First-principles data

orthorhombic V14Fe3B2 (Cmmm, orthorhombic) by r²SCAN => calculated density 6.48 g cm⁻³, decomposition energy ΔEd (compound minus competing phases) 45 meV/atom, E_coh 5.05 eV per atom, DOS at the Fermi level 0.89 per eV per atom
NiAs-type MgTe by r²SCAN => enthalpy of formation -1.00 eV per atom [measured: MgTe (wurtzite (B4), P63mc): formation enthalpy -208 kJ/mol (298 K)]